Computed values

one helium atom introduced into the amorphous Ru50Ta50 structure, single cell, lowest-energy site, Ta neighbors at 1.98, 2.13 and 2.56 Å by DFT-r2SCAN (remark: a learned potential made the glass) → lowest of the three He vibrational frequencies with host atoms fixed 407 1/cm, partial-Hessian vibrational frequency (only the He atom displaced, middle of three modes) 449 1/cm, vibration frequency of the stiffest of the three helium modes in a static host 593 1/cm